DFT results

clean GaAs (110) facet, reaction As(CH3)3(g) → As(CH3)2* + CH3* (dissociative adsorption; As(CH3)2 goes to the As atom and CH3 to the Ga atom) at two bonded surface atoms (bare Ga and bare As), A = 1.35 nm² per surface cell | HSE06-D3(BJ)//r²SCAN+rVV10 (remark: not checked against measurements) | reactant adsorption energy (negative if bound): -1.42 eV | reaction energy relative to the separated reactants: -1.30 eV
bimolecular gas-phase exchange MoBr4 + SiCl4 → MoBr3Cl + SiBrCl3 | PBE0-D3(BJ)//ωB97X-D3(BJ) (remark: not checked against measurements; a lower saddle may exist) | Δ‡H at 298 K (triplet PES, referenced to separated reactants): 98.9 kJ mol⁻¹
reaction NiCp(NO)* → Ni(NO)* + (Cp)* on Ni/Si-terminated NiSi(111) precovered with 2.6 N(CH3)2 per nm², in-plane cell area 1.16 nm² | harmonic transition-state theory on r²SCAN+rVV10//rev-vdW-DF2 (remark: the same calculation in rev-vdW-DF2 missed its lab check on clean surfaces' barriers; the layer rearranges into a higher form than its reference, and a lower one may exist; an adsorbed state may be short-lived; the path may rise further; only an estimate, as no saddle converged; may be too fast, as any rise to the separated fragments isn't counted) | log10 kf(200 °C) in s⁻¹: -5.4 | log10 kf(300 °C) in s⁻¹: -2.3 | log10 kf(400 °C) in s⁻¹: -0.1
formation of CH3* and OH* from CH3OH* on ruthenium (0001) precovered with C2H5 at an areal density of 5.9 × 10¹⁴ cm⁻², in-plane cell area 1.02 nm² | harmonic transition-state theory on r²SCAN+rVV10//rev-vdW-DF2 (remark: the same calculation in rev-vdW-DF2 missed its lab check on clean surfaces' barriers; the program warned about an electronic state; a lower path, on which other bonds change too, may exist) | log10 kf(200 °C) in s⁻¹: -10.6 | log10 kf(300 °C) in s⁻¹: -6.7 | log10 kf(400 °C) in s⁻¹: -3.9 | log10 of the backward rate constant in site⁻¹ s⁻¹ at 300 °C and unit coverages: -7.8 | common logarithm of the reaction probability per surface collision from the gas phase at 300 °C, layer blocking not included: -19.0
non-crystalline In–Ga–Zn oxide with [In]:[Ga]:[Zn] = 5:1:3, O atom (bonded to 1 In and 3 Zn; 3.43 Å from the defect) at an O vacancy with one H 3.0 Å away (charge -1; as H on metal; the missing O was bonded to 1 Ga and 2 Zn; the metals nearest to the vacant site are Ga at 1.6 Å, Zn at 1.7 Å, Zn at 2.0 Å, Zn at 3.0 Å and Zn at 3.2 Å) | DFT (r2SCAN) (remark: not checked against measurements; a learned potential made the glass; it may ionize in a larger cell; metals trap two of the electrons, and in HSE06 such forms are almost never as stable as charge +1; without the cell's charged background, about 0.2 eV higher per unit of positive charge; with the core hole its sign may differ) | O 1s XPS binding energy shift (initial-state approximation) referenced to the mean of all O sites in the defect-free film: -0.28 eV | O 1s binding energy shift without final-state effects, relative to the same atom in the absence of the defect: -0.12 eV
hydroxylated monoclinic HfO2(-111) with 2.3 terminal and 2.3 bridging OH/nm², reaction O-H* + ZrCl4 → O-ZrCl3* + HCl (first ligand exchange), A = 1.31 nm² per surface cell | rev-vdW-DF2//r²SCAN+rVV10 (remark: not checked against measurements; other bonds change too) | reactant adsorption energy (negative if bound): -2.49 eV
wurtzite gallium(III) nitride, Sc at the Ga position next to a H interstitial, most stable configuration of each charge state | DD-r²SCAN (remark: not checked against measurements) | charge-state -1 relaxation volume, Fermi level pinned to the valence band edge: 9.1 Å³ | relaxation volume of the defect with charge -1, electron chemical potential at the CBM: 3.1 Å³ | dΔE_f/dε for (001) in-plane biaxial strain (positive in tension), q = -1, εF = 0 at the VBM: -144 meV/% | strain derivative of the defect formation energy for uniaxial stress along [100] (tensile strain positive), charge state -1, EF at the VBM, minimum over defect orientations: -52 meV/% | max. dE_f/dε over orientations (uniaxial stress ∥ [100], tensile ε > 0, q = -1, EF = E_VBM): -42 meV/%
amorphous In-Ga-Zn oxide (In:Ga:Zn = 5:1:6), Ga atom (bonded to 5 O; to 4 O without the defect; 2.53 Å from the defect) at interstitial H (charge -1; as a hydroxyl; nearest metals Ga at 2.4 Å, In at 2.5 Å, Ga at 2.5 Å, Zn at 2.6 Å and Zn at 2.6 Å) | DFT (r2SCAN) (remark: not checked against measurements; a learned potential made the glass; it may ionize in a larger cell; metals trap two of the electrons, and in HSE06 such forms are almost never as stable as charge +1; includes a lasting rearrangement of the glass; without the cell's charged background, about 0.2 eV higher per unit of positive charge; with the core hole its sign may differ) | Ga 1s XPS binding energy shift (initial-state approximation) referenced to the mean of all Ga sites in the defect-free film: 0.23 eV | Ga 1s binding energy shift without final-state effects, relative to the same atom in the absence of the defect: -0.14 eV